Calculated properties

Calculations on Hf4Fe4Cu2Rh2AlIn3 [Fmm2] with r²SCAN (remark: not the ground state) yield a volume of 16 Å³ per atom.
Calculations on Ba3CaS4 [I4/mmm] with r²SCAN yield a volume of 31 Å³ per atom.
With PBEsol, we obtain for ZrTi3Co2Ni2Ge4 [Pm] (at 4.5 GPa) a volume of 14 Å³ per atom.
Calculations on C12H8AuN5O3 [C2] (-1.5% biaxial strain in the (001) plane) with r2SCAN+D4+SOC yield a volume of 11 Å³ per atom.
Calculations on Pt3Al [Pm-3m] (-2% biaxial strain in the (111) plane) with r²SCAN yield a volume of 14 Å³ per atom.
Calculations on Sn3Zn4SeTe6 [C2/m] with PBEsol yield a volume of 26 Å³ per atom.
With PBEsol, we obtain for HfTaO4 [P4/nmm] (at 15 GPa) a volume of 10 Å³ per atom.
With r²SCAN, we obtain for Y4CuZn [P4/mmm] a volume of 26 Å³ per atom.
Calculations on RhPt2Cu4Ni [I4/mmm] (-1.5% biaxial strain in the (001) plane) with PET-OMat-S (machine-learned potential) yield a volume of 13 Å³ per atom.
Calculations on NaSrHgBi [F-43m] (-4.5% biaxial strain in the (001) plane) with r²SCAN yield a volume of 29 Å³ per atom.
Calculations on CaNiO3 [Pm-3m] with MACE-MPA-0 (machine-learned potential) yield a volume of 11 Å³ per atom.
Calculations on Ba5SrLa2In8 [I4/mmm] (+2% biaxial strain in the (100) plane) with PBEsol yield a volume of 35 Å³ per atom.